First-principles data

When the (110) surface of In2AlAs3 in C2221 (5.6 Å film) is calculated with WC (remark: doubtful: the cells may differ in a second way, such as a distortion that only some of them made, so their differences needn't come from the stated change), the valence band maximum below the vacuum level is 4.35 eV.
When Ta₂RuCN₂ in Pm is calculated with r2SCAN, the V/N is 11.5 A^3/atom.
We ran GAM on the (0001) surface of Rh3Ga2Al2 in R-3m (20.2 Å film) (remark: doubtful: it includes the strain energy of another functional's geometry) and found that its γ_surf is 0.91 J/m^2.
When indium at the arsenic position in Cu₃AsS₄ in P4̄3m (1 of 4 replaced) is calculated with PET-OMAD-S (machine-learned potential), the energy of substitution is -1.26 eV.
When antimony at the selenium position (next to 4 Cu) in Cu₄TeSe₅ in Pmmn (1 of 20 replaced) is calculated with PBEsol, the energy of substitution is 0.83 eV.
We ran r2SCAN on a neutral O vacancy (site 1 of 2) in MgV2HfO6 in R3 (40-atom cell, from the pure elements) and found that its energy of formation is 6.41 eV.
We ran MS-B86bl on Mg₃Ga in R3̄m and found that its density of electronic states g(E) within roughly 0.4 eV on either side of the Fermi level is 0.367 states/eV per atom.
We ran PBEsol on La₂Ir₂Cu in Immm (remark: without LO-TO splitting) and found that its highest-frequency Γ mode without LO–TO splitting is 219 1/cm.
We ran PBEsol on ScPd₄Au₅ in P1̄ and found that its K0 is 176 GPa.
We ran HSE06 on Ti₄Fe₃RuAl₈ in P4̄3m and found that its E_mix (ref. TiRuAl₂ and TiFeAl₂, both F4̄3m) is 1.299 meV per atom.
When a sheet of Ag2CdP2S6 in C2/c (1 layer) is calculated with r2SCAN+D3(BJ), the electron affinity (EA) is 3.82 eV.
When the (010) surface of Ag₂SiTe₃ in Imm2 (12.9 Å slab) is calculated with r2SCAN, the work function is 4.81 eV.